| crystal | symmetry | system | functional | remark | d_min(Sr–O), q = +3 [Å] | displacement of Sr from the lattice site in charge state +3 [Å] | d_min(Sr–O), q = +1 [Å] | displacement of Sr from the lattice site in charge state +1 [Å] | d_min(Sr–O), q = -2 [Å] | displacement of Sr from the lattice site in charge state -2 [Å] |
|---|---|---|---|---|---|---|---|---|---|---|
| ferroelectric lithium tantalate | R3c | Sr(Ta) | r²SCAN | this charge state isn't settled | 2.31 | 0.49 | 2.30 | 0.34 | 2.26 | 0.22 |